First-principles data

| Compound | Symmetry | System | Method | Remark | Highest-frequency Γ mode without LO–TO splitting [1/cm] |
|---|---|---|---|---|---|
| In2 N3 Sc1 | P3m1, no. 156 | - | GGA-PBEsol | without LO-TO splitting | 615 |
| Al3PAs2 | P3m1 | +0.5% biaxial strain in the (0001) plane | GGA-PBEsol | without LO-TO splitting | 424 |